Computed values

At the r2SCAN+rVV10 level, a loss peak (mostly the O-H stretch of weakly hydrogen-bonded OH bonded to Ga and In) in the infrared difference spectrum (after less before, reacting groups only, field normal to the surface, 20 cm-1 line width) of the step O-Si(SiCl3)Cl2* + H2O → O-Si(SiCl3)Cl(OH)* + HCl (earlier: Si2Cl6 binds at O-H and loses Cl as HCl; SiCl3 = trichlorosilyl) on amorphous InGaZnO$_{4}$ surface with 6.9 OH groups per nm² (1.2 nm² surface cell) (remark: such values missed their lab check in r2SCAN+rVV10; one small patch, and a learned potential made the glass; the product may have lower forms) shows a harmonic wavenumber of 3708 cm-1.
According to rev-vdW-DF2, the reaction IrCl(CO)* → IrCl* + CO* on Si-terminated IrSi(011) (axes b < a < c) precovered with 2.5 Cl per nm² (supercell area of 1.57 nm²) has a Ir-C distance in the transition state (breaking bond) of 2.59 Å, a magnitude of the transition state's imaginary frequency (rigid slab) of 125 cm-1, a net Bader charge on the adsorbate in the transition state of -0.88 e and a zero-point correction to the forward barrier of -0.02 eV.
At the transition-state theory with Eckart tunneling on ωB97M-V//ωB97X-D3(BJ) level, the gas-phase reaction Hf(MeCp)2(CH3)2 + Si(OH)2(OSiH3)2 → Hf(OSi(OH)(OSiH3)2)(MeCp)2(CH3) + CH4 (second reactant: a molecular model of a geminal silanol; surface modeled: silica) (remark: not checked against measurements; overstated, as the saddle lies below the reactants) shows a log10 of the rate constant in cm³ molecule⁻¹ s⁻¹ (100 °C, high-pressure limit) of -18.5, a log10 of the rate constant in cm³ molecule⁻¹ s⁻¹ (200 °C, high-pressure limit) of -18.5, a log10 of the rate constant in cm³ molecule⁻¹ s⁻¹ (300 °C, high-pressure limit) of -18.5 and a log10 of the rate constant in cm³ molecule⁻¹ s⁻¹ (400 °C, high-pressure limit) of -18.5.
According to DD-RSH-CAM, an argon interstitial in HfZrO$_{4}$ [No. 4] (ordered alloy) (remark: this charge state isn't settled) has a distance from the Ar atom to its nearest neighbour, Hf (charge +4) of 2.47 Å, a distance from the Ar atom to its nearest neighbour, O (charge 0) of 2.41 Å, a distance from the Ar atom to its nearest neighbour, O (charge -2) of 2.41 Å and a distance from the Ar atom to its nearest neighbour, O (charge -4) of 2.42 Å.
According to r2SCAN+rVV10, the band of the antisymmetric deformation of CH3 bonded to N (8 modes per cell) at the reacting site after the step Hf-O-H* + SiH(NMe2)3 → Hf-O-SiH(NMe2)2* + HNMe2 (earlier: HfCl4 binds at O-H and loses Cl as HCl, then H2O replaces the grafted group's Cl with OH, releasing HCl (three times)) on (101) surface of α-cristobalite SiO$_{2}$ with 4.9 Q³ silanols/nm² (1.6 nm² surface cell) (remark: not checked against measurements; the product may have lower forms) has an infrared intensity (per cell, field normal to the surface) of 19 km/mol.
At the DD-PBE0 on HSE06 geometries level, a tantalum interstitial in cubic GaAs (defect charge +1, total spin 1, approximate point group C3v) shows a net spin on all the As atoms of 0.56 electrons, a net spin on all the Ga atoms of 0.29 electrons and a net spin on all the Ta atoms of 1.16 electrons.
At the r2SCAN+rVV10//rev-vdW-DF2 level, HCOO on Cl-precovered Ir(111) (7.8 Cl/nm²) (supercell area of 1.03 nm²) (remark: the same calculation in rev-vdW-DF2 missed its lab check on clean surfaces; the search may have missed a lower arrangement of the layer) shows a formation energy (against H2O(g), CH4(g) and H2(g)) of 2.12 eV and a change in adsorption energy from the clean surface (positive if weaker) of 0.99 eV.
According to r2SCAN+rVV10, the band of the Si-N stretch of NH2 bonded to Mo and Si (one mode per cell) at the reacting site after the step Mo(CO)6 → Mo(CO)5* + CO on β-Si$_{3}$N$_{4}$(0001) with NH$_{2}$ and NH coverages of 6.0 and 6.0 nm⁻² (1.5 nm² surface cell) (remark: the product may have lower forms) has a mean length of the stretching bonds of 1.772 Å, a Cartesian force constant between the bond's two atoms (along the bond) of 14.8 eV/Å² and a share of the named motion in the band of 80 %.
At the binary-encounter-Bethe (BEB) theory on G0W0 levels//ωB97X-D3(BJ) level, gaseous GeF(NH2)3 (name: triaminofluorogermane) (remark: not checked against measurements) shows an electron-impact ionization rate coefficient (Maxwellian electrons, kT = 2 eV) of 2.3e-16 m³/s, an electron-impact ionization rate coefficient (Maxwellian electrons, kT = 3 eV) of 2e-15 m³/s, an electron-impact ionization rate coefficient (Maxwellian electrons, kT = 5 eV) of 1.4e-14 m³/s and an electron-impact ionization rate coefficient (Maxwellian electrons, kT = 10 eV) of 7.7e-14 m³/s.
At the r²SCAN level, Si diffusion along the coherent interface of W(001) with TiN(001) (matched at 1:1 surface cells, rotated by 0°, TiN strained by 5.9% and 5.9%) (remark: this method missed its lab check; an idealized interface) shows a migration barrier of the pair of substitutional Si and a vacancy on W sites (along [010]) of 2.72 eV and a migration barrier of the pair of substitutional Si and a vacancy on W sites (along [-100]) of 2.72 eV.
At the PBE0-D3(BJ)//ωB97X-D3(BJ) level, the protonolysis reaction PtF$_{6}$(g) + CH$_{3}$OH(g) → Pt(CH$_{3}$O)F$_{5}$(g) + HF(g) (remark: the same calculation in ωB97M-V missed its lab check on transition metals' reaction enthalpies; a species has a lower, rearranged form; strong spin-orbit coupling is left out) shows a reaction enthalpy at 298 K of -144.6 kJ/mol.
At the TASK on r2SCAN geometries level, cubic BN (F-43m) with Si/(Si+N) = 3.12% (2.7×10²¹ cm⁻³) (periodic dopant array, charge state q = 0, cell fixed to the undoped r2SCAN lattice, local symmetry 3m, no SOC) (remark: not checked against measurements; another form is close in energy, and other methods may prefer it) shows a calculated mean energy of the lowest minority-spin Si p level in the gap (above the valence band edge) of 2.02 eV, a calculated bottom of the lowest minority-spin Si p level in the gap (above the valence band edge) of 1.77 eV, a calculated top of the lowest minority-spin Si p level in the gap (above the valence band edge) of 2.28 eV, a filling of the lowest minority-spin Si p level in the gap of 100 % and a share on Si of the lowest minority-spin Si p level in the gap of 27 %.
At the PBEsol ΔSCF on HSE06 geometries level, an O atom (bonded to 2 Si at 1.61 to 1.65 Å with an angle of 125°; 2.4 Å from the defect's centre; 3.6 Å into the amorphous SiO2 from the interface) at interstitial H (charge -1; 2.0 Å into the amorphous SiO2 from the interface) in a stack of SiO$_{2}$/Si$_{0.5}$Ge$_{0.5}$(001) strained to Si (remark: atoms' shifts narrowly missed their lab check; one small model of the interface; the alloy is an ordered stand-in) shows a core-level O 1s binding-energy shift (relative to the mean line inside the amorphous SiO2 without the defect) of -0.98 eV, an initial-state part of the O 1s shift (relative to the mean line inside the amorphous SiO2 without the defect) of -0.63 eV and a final-state (screening) part of the O 1s shift (relative to the mean line inside the amorphous SiO2 without the defect) of -0.35 eV.
According to transition-state theory on r2SCAN+rVV10, the reaction OMe* + H* → MeOH (ligand's removal by adsorbed hydrogen; following MeOH → OMe* + H*) on bare Pt(111) (1.07 nm² cell) (remark: not checked against measurements; its electronic state is in doubt) has a log10 of the rate constant of crossing the barrier in s⁻¹ (100 °C) of 8.1, a log10 of the rate constant of crossing the barrier in s⁻¹ (200 °C) of 9.1, a log10 of the rate constant of crossing the barrier in s⁻¹ (300 °C) of 9.7 and a log10 of the rate constant of crossing the barrier in s⁻¹ (400 °C) of 10.2.
At the DFT-LDA level, Be/Ge co-substituted wurtzite GaN with cation-site fractions of 4.17% Be and 4.17% Ge (0 GPa, Ga$_{44}$Be$_{2}$Ge$_{2}$N$_{48}$ quasirandom supercell, single configuration) (remark: not checked against measurements) shows a longitudinal sound speed along c at open circuit of 8.19 km/s.
At the rev-vdW-DF2 level, the reaction Ru(tmm)(CO)3* → Ru(CO)3* + tmm* on Al/Ru-terminated RuAl(110) (tmm: trimethylenemethane) (remark: this method missed its lab check; a pose with a barely broken bond is lower; DFT didn't follow the whole path) shows an activation barrier from the adsorbed reactant of 0.22 eV.